Computed values

1. SrGe in contact with SiGe (110): DFT (r2SCAN) interface energy per unit area 0.619 J m⁻²
2. Fm-3m NaCl(100) on R-3m MgAl2Se4(0001): r²SCAN+rVV10 ideal work of separation 0.172 J m⁻², shortest interatomic distance across the interface 3.49 Å, interface dipole -0.0635 eV